DFT results

ordered Ga0.5In0.5P (space group P3m1, #156) by DFT (PBEsol) -> θD^el 345.8 K